- TiTaAl$_{6}$ [Cmmm], Sn incorporated on the Al sublattice (site 3 of 3), 1 in every 24 substituted: SevenNet-0 (machine-learned potential) substitutional energy 0.83 eV
- TiNbRu$_{4}$Al$_{2}$ [P4/mmm], Hg incorporated on the Al sublattice (site 2 of 2), 1 in every 8 substituted: LDA substitutional energy 3.16 eV